Calculated properties

When the recoil ejection of O from the surface of ruthenium (0001) (clean starting surface, added oxygen coverage 5.3 nm⁻²) (0.76 nm² slab at 0 K, outermost O launched along the outward normal, 3 bonds to substrate Ru) is calculated with r2SCAN meta-GGA, the average O-Ru bond length to the surface before the kick is 2.01 Å, the q_Bader of the kicked O (before the kick) is -0.80 e and the average Bader charge on the bonded Ru neighbours prior to recoil is 0.37 e.